Computed values

## metathesis reaction MoOCl3 + AlI3 → MoOCl2I + AlClI2 in the gas phase
r2SCAN-D4//ωB97X-D3(BJ) results
remark: not checked against measurements
ΔH_rxn at 298 K: -20.5 kJ mol⁻¹

## O interstitial in an Ru(0001)/amorphous Al2O3/Ru(0001) stack, at interface 1, 1.4 Å away from the last atomic plane of the electrode, 10.5×10¹³ cm⁻²
HSE06 hybrid DFT results
remark: one site in one model; includes a wider rearrangement of the stack; run without spin; only its sign was checked against measurements
change in n-type Schottky barrier height, ΔSBH_n (positive with rising EWF): -0.18 eV

## gas-phase dissociative ionization e⁻ + AlH3(NCMe) → AlH3⁺ + MeCN + 2 e⁻, NCMe: acetonitrile
PBE0-D3(BJ)//ωB97X-D3(BJ) results
remark: not checked against measurements
thermochemical onset at 0 K: 11.15 eV

## Ni(111) with adsorbed CH2CHCHC
rev-vdW-DF2 results
closest C(ads)–Ni(surf) contact: 1.83 Å
d_max(C-C) within the adsorbate: 1.46 Å
longest C-H bond length in the adsorbate: 1.11 Å

## polar orthorhombic (Pca21) Hf0.5Zr0.5O2 with Lu on 12.5% of the cation sites and Nb on 12.5% of the cation sites, fully relaxed, one Hf12Zr12Lu4Nb4O64 SQS, uniform shift-across (SA) switching path through Pbcm, O passing through the cation planes
r2SCAN+rVV10 results
mean anion travel with respect to the cation sublattice: 0.692 Å
effective charge of an anion over its travel: -2.02 e

## orthorhombic Y3Ge4 in Cmcm, No. 63, r2SCAN-relaxed structure, a < b < c
PBEsol + Boltzmann transport with a constant mean free path results
remark: the same calculation in r2SCAN missed its lab check
Hall carrier density at 295 K from the absolute value of the average Hall coefficient: 1.00 ×10²² cm⁻³
Hall mobility per nanometre of carrier mean free path (T = 295 K): 2.21 cm² V⁻¹ s⁻¹

## amorphous Ga2O3, O atom (bonded to 3 Ga; 3.57 Å from the defect) at an O vacancy holding one H (charge -1; as H on metal; the missing O was bonded to 3 Ga; nearest metals Ga at 1.1 Å, Ga at 1.6 Å, Ga at 2.5 Å, Ga at 3.1 Å and Ga at 3.4 Å)
r2SCAN meta-GGA results
remark: such values missed their lab check; a learned potential made the glass; metals trap two of the electrons, and in HSE06 such forms are almost never as stable as charge +1
¹⁷O quadrupolar coupling constant C_Q: 6.10 MHz
EFG asymmetry parameter η: 0.19

## a single Ru adatom on two layers of pseudomorphic Pd on W(110)
transition-state theory on r2SCAN+rVV10 results
remark: not checked against measurements; the adatom is metastable, as it's lower once it enters or rearranges the surface; the added element's arrangement is assumed
single-path hopping rate in the most favourable direction at 25 °C: 0.060 s⁻¹
single-path hopping rate in the most favourable direction at 100 °C: 35 s⁻¹
single-path hopping rate in the most favourable direction at 250 °C: 49000 s⁻¹
single-path hopping rate in the most favourable direction at 400 °C: 2.8e+06 s⁻¹

## clean Si(001)-2×1, with its top layer of As, reaction InCH3(g) → InCH3* (adsorption of a growth species), 2.36 nm² cell
RPBE//r2SCAN+rVV10 results
remark: not checked against measurements
energy of adsorption (negative when energetically favourable): -0.37 eV

## amorphous InGaZnO4, In atom (bonded to 6 O; to 5 O without the defect; 3.20 Å from the defect) at interstitial H (charge -1; as a hydroxyl; nearest metals Ga at 2.4 Å, In at 2.5 Å, In at 2.7 Å, In at 2.9 Å and In at 3.1 Å)
HSE06 on r2SCAN geometries results
remark: such values missed their lab check, which had only other elements; a learned potential made the glass; metals trap two of the electrons, and in HSE06 such forms are almost never as stable as charge +1; includes a lasting rearrangement of the glass
¹¹⁵In quadrupole coupling C_Q (eQV_zz/h): -228 MHz

## reaction Ti(OH)3(OTi(OH)3) + H2O = 2 Ti(OH)4 in aqueous medium, in pure water, 1 M undissociated molecules, continuum solvation only
ωB97M-V/SMD//B3LYP-D4 results
remark: checked against only a few measurements
ΔG at 25 °C: 10.6 kJ mol⁻¹
electronic reaction energy: 41.7 kJ mol⁻¹

## monoclinic ZrO2(-111) hydroxylated to 4.5 bridged OH groups/nm², Cl atom (bonded to Mo, and to Zr of the surface; accepting an H bond from O) of intact adsorbed MoO2Cl2, coverage = 0.75/nm2
r2SCAN ΔSCF on r2SCAN+rVV10 geometries results
remark: not checked against measurements; a bond of the surface opens
Cl 2p3/2 binding energy minus that of Cl bonded to Mo in gaseous MoO2Cl2: -3.51 eV
Cl 2p3/2 XPS shift due to initial-state effects, relative to Mo-bound Cl in MoO2Cl2 vapor: -2.13 eV
final-state contribution to the Cl 2p3/2 core-level shift relative to Cl bonded to Mo in gas-phase MoO2Cl2: -1.38 eV